Compound; Symmetry; Case; Method; Result
Y2BiSb; I41/amd; 121Sb Mössbauer spectrum; r²SCAN+rVV10; "Sb Mössbauer isomer shift with respect to InSb 1.49 mm/s; antimony nuclear quadrupole coupling e²Qq 0.51 mm/s; principal EFG component V_zz at the Sb site -1.16 ×10²¹ V/m²; quadrupole asymmetry parameter for antimony 0.00"
Sr3Ni6Sb4P2; Immm; 121Sb Mössbauer spectrum; r2SCAN; "Sb Mössbauer isomer shift with respect to InSb 0.80 mm/s; antimony nuclear quadrupole coupling e²Qq -9.89 mm/s; principal EFG component V_zz at the Sb site 22.6 ×10²¹ V/m²; quadrupole asymmetry parameter for antimony 0.02"
LiSn2SbTe4; P2/m; 121Sb Mössbauer spectrum; r²SCAN+rVV10; "Sb Mössbauer isomer shift with respect to InSb -5.76 mm/s; antimony nuclear quadrupole coupling e²Qq 1.05 mm/s; principal EFG component V_zz at the Sb site -2.40 ×10²¹ V/m²; quadrupole asymmetry parameter for antimony 0.40"
Na2AgSb; Cmcm; 121Sb Mössbauer spectrum; r²SCAN+rVV10; "Sb Mössbauer isomer shift with respect to InSb 0.92 mm/s; antimony nuclear quadrupole coupling e²Qq 3.62 mm/s; principal EFG component V_zz at the Sb site -8.25 ×10²¹ V/m²; quadrupole asymmetry parameter for antimony 0.81"
Rb5LiSb2; P63/mmc; 121Sb Mössbauer spectrum; r²SCAN+rVV10; "Sb Mössbauer isomer shift with respect to InSb 0.86 mm/s; antimony nuclear quadrupole coupling e²Qq 0.62 mm/s; principal EFG component V_zz at the Sb site -1.40 ×10²¹ V/m²; quadrupole asymmetry parameter for antimony 0.00"
La3SbI3; I4132; 121Sb Mössbauer spectrum; r²SCAN+rVV10; "Sb Mössbauer isomer shift with respect to InSb 1.27 mm/s; antimony nuclear quadrupole coupling e²Qq -0.50 mm/s; principal EFG component V_zz at the Sb site 1.15 ×10²¹ V/m²; quadrupole asymmetry parameter for antimony 0.00"
AuSb2O6; P21/c; 121Sb Mössbauer spectrum; r2SCAN; "Sb Mössbauer isomer shift with respect to InSb 7.28 mm/s; antimony nuclear quadrupole coupling e²Qq -2.60 mm/s; principal EFG component V_zz at the Sb site 5.93 ×10²¹ V/m²; quadrupole asymmetry parameter for antimony 0.46"
Cs4FeSbCl12; P4/mmm; 121Sb Mössbauer spectrum; r²SCAN+rVV10; "Sb Mössbauer isomer shift with respect to InSb 4.50 mm/s; antimony nuclear quadrupole coupling e²Qq 0.30 mm/s; principal EFG component V_zz at the Sb site -0.68 ×10²¹ V/m²; quadrupole asymmetry parameter for antimony 0.00"
samsonite (Ag4MnSb2S6); -; 121Sb Mössbauer spectrum; r2SCAN; "Sb Mössbauer isomer shift with respect to InSb -4.20 mm/s; antimony nuclear quadrupole coupling e²Qq 10.70 mm/s; principal EFG component V_zz at the Sb site -24.4 ×10²¹ V/m²; quadrupole asymmetry parameter for antimony 0.18"
BaPt2SnSb; P4/nmm; 121Sb Mössbauer spectrum; r2SCAN; "Sb Mössbauer isomer shift with respect to InSb 1.02 mm/s; antimony nuclear quadrupole coupling e²Qq -1.32 mm/s; principal EFG component V_zz at the Sb site 3.00 ×10²¹ V/m²; quadrupole asymmetry parameter for antimony 0.00"
YNiSb; F-43m; 121Sb Mössbauer spectrum; r2SCAN; "Sb Mössbauer isomer shift with respect to InSb 2.15 mm/s; antimony nuclear quadrupole coupling e²Qq 0.00 mm/s"
SrZnSbF; P4/nmm; 121Sb Mössbauer spectrum; r2SCAN; "Sb Mössbauer isomer shift with respect to InSb 1.01 mm/s; antimony nuclear quadrupole coupling e²Qq -0.30 mm/s; principal EFG component V_zz at the Sb site 0.68 ×10²¹ V/m²; quadrupole asymmetry parameter for antimony 0.00"
Y4C2Sb; Cmcm; 121Sb Mössbauer spectrum; r2SCAN; "Sb Mössbauer isomer shift with respect to InSb 1.52 mm/s; antimony nuclear quadrupole coupling e²Qq 4.81 mm/s; principal EFG component V_zz at the Sb site -11.0 ×10²¹ V/m²; quadrupole asymmetry parameter for antimony 0.12"
LaNi2GaSb; P4/nmm; 121Sb Mössbauer spectrum; r2SCAN; "Sb Mössbauer isomer shift with respect to InSb 2.15 mm/s; antimony nuclear quadrupole coupling e²Qq -2.25 mm/s; principal EFG component V_zz at the Sb site 5.14 ×10²¹ V/m²; quadrupole asymmetry parameter for antimony 0.00"
Ba4SnSb4; P42/nmc; 121Sb Mössbauer spectrum; r²SCAN+rVV10; "Sb Mössbauer isomer shift with respect to InSb 0.56 mm/s; antimony nuclear quadrupole coupling e²Qq -16.21 mm/s; principal EFG component V_zz at the Sb site 37.0 ×10²¹ V/m²; quadrupole asymmetry parameter for antimony 0.24"
Zr3Pt3Sb4; I-43d; 121Sb Mössbauer spectrum; r2SCAN; "Sb Mössbauer isomer shift with respect to InSb 1.27 mm/s; antimony nuclear quadrupole coupling e²Qq 6.63 mm/s; principal EFG component V_zz at the Sb site -15.1 ×10²¹ V/m²; quadrupole asymmetry parameter for antimony 0.00"
NaCu4Sb2; R-3m; 121Sb Mössbauer spectrum; r2SCAN; "Sb Mössbauer isomer shift with respect to InSb 0.55 mm/s; antimony nuclear quadrupole coupling e²Qq 1.91 mm/s; principal EFG component V_zz at the Sb site -4.36 ×10²¹ V/m²; quadrupole asymmetry parameter for antimony 0.00"
Li2LaSbSe4; Imma; 121Sb Mössbauer spectrum; r²SCAN+rVV10; "Sb Mössbauer isomer shift with respect to InSb -8.28 mm/s; antimony nuclear quadrupole coupling e²Qq 0.54 mm/s; principal EFG component V_zz at the Sb site -1.24 ×10²¹ V/m²; quadrupole asymmetry parameter for antimony 0.37"
Sr3Ga2SbO9; P-3m1; 121Sb Mössbauer spectrum; r2SCAN; "Sb Mössbauer isomer shift with respect to InSb 8.92 mm/s; antimony nuclear quadrupole coupling e²Qq 0.13 mm/s; principal EFG component V_zz at the Sb site -0.30 ×10²¹ V/m²; quadrupole asymmetry parameter for antimony 0.00"
Ba5Sb3Cl; P63/mcm; 121Sb Mössbauer spectrum; r²SCAN+rVV10; "Sb Mössbauer isomer shift with respect to InSb 1.12 mm/s; antimony nuclear quadrupole coupling e²Qq -2.84 mm/s; principal EFG component V_zz at the Sb site 6.47 ×10²¹ V/m²; quadrupole asymmetry parameter for antimony 0.86"
Y2SbP; R-3m; 121Sb Mössbauer spectrum; r²SCAN+rVV10; "Sb Mössbauer isomer shift with respect to InSb 1.37 mm/s; antimony nuclear quadrupole coupling e²Qq 0.32 mm/s; principal EFG component V_zz at the Sb site -0.74 ×10²¹ V/m²; quadrupole asymmetry parameter for antimony 0.00"
K3Au3Sb2; R-3m; 121Sb Mössbauer spectrum; r²SCAN+rVV10; "Sb Mössbauer isomer shift with respect to InSb 0.73 mm/s; antimony nuclear quadrupole coupling e²Qq -1.65 mm/s; principal EFG component V_zz at the Sb site 3.76 ×10²¹ V/m²; quadrupole asymmetry parameter for antimony 0.00"
Cs2NaSnSb2; Ibam; 121Sb Mössbauer spectrum; r²SCAN+rVV10; "Sb Mössbauer isomer shift with respect to InSb 0.08 mm/s; antimony nuclear quadrupole coupling e²Qq 11.59 mm/s; principal EFG component V_zz at the Sb site -26.4 ×10²¹ V/m²; quadrupole asymmetry parameter for antimony 0.76"
Na2CeSbTe4; P2/m; 121Sb Mössbauer spectrum; r²SCAN+rVV10; "Sb Mössbauer isomer shift with respect to InSb -7.17 mm/s; antimony nuclear quadrupole coupling e²Qq -1.08 mm/s; principal EFG component V_zz at the Sb site 2.47 ×10²¹ V/m²; quadrupole asymmetry parameter for antimony 0.64"
Ti4Sb; Imma; 121Sb Mössbauer spectrum; r2SCAN; "Sb Mössbauer isomer shift with respect to InSb 2.97 mm/s; antimony nuclear quadrupole coupling e²Qq 3.12 mm/s; principal EFG component V_zz at the Sb site -7.12 ×10²¹ V/m²; quadrupole asymmetry parameter for antimony 0.86"
Ag2Au3Sb; Cmmm; 121Sb Mössbauer spectrum; r2SCAN; "Sb Mössbauer isomer shift with respect to InSb -2.52 mm/s; antimony nuclear quadrupole coupling e²Qq 2.59 mm/s; principal EFG component V_zz at the Sb site -5.90 ×10²¹ V/m²; quadrupole asymmetry parameter for antimony 0.08"
MnSbF2; R-3m; 121Sb Mössbauer spectrum; r²SCAN+rVV10; Sb Mössbauer isomer shift with respect to InSb -4.09 mm/s
Ag6Cu6Sb4SeS12; I-43m; 121Sb Mössbauer spectrum; r2SCAN; "Sb Mössbauer isomer shift with respect to InSb -3.40 mm/s; antimony nuclear quadrupole coupling e²Qq 9.89 mm/s; principal EFG component V_zz at the Sb site -22.6 ×10²¹ V/m²; quadrupole asymmetry parameter for antimony 0.00"
CaTi2Sb2O; P4/mmm; 121Sb Mössbauer spectrum; r2SCAN; "Sb Mössbauer isomer shift with respect to InSb 0.64 mm/s; quadrupole asymmetry parameter for antimony 0.00"
Yb2YSbO6; P21/c; 121Sb Mössbauer spectrum; r2SCAN; "Sb Mössbauer isomer shift with respect to InSb 5.35 mm/s; antimony nuclear quadrupole coupling e²Qq 1.03 mm/s; principal EFG component V_zz at the Sb site -2.35 ×10²¹ V/m²; quadrupole asymmetry parameter for antimony 0.88"
La3Mg2Sb3O14; R-3m; 121Sb Mössbauer spectrum; r2SCAN; "Sb Mössbauer isomer shift with respect to InSb 8.04 mm/s; antimony nuclear quadrupole coupling e²Qq 6.97 mm/s; principal EFG component V_zz at the Sb site -15.9 ×10²¹ V/m²; quadrupole asymmetry parameter for antimony 0.07"
K3CeSb2Te6; C2/m; 121Sb Mössbauer spectrum; r²SCAN+rVV10; "Sb Mössbauer isomer shift with respect to InSb -7.28 mm/s; antimony nuclear quadrupole coupling e²Qq 0.73 mm/s; principal EFG component V_zz at the Sb site -1.67 ×10²¹ V/m²; quadrupole asymmetry parameter for antimony 0.07"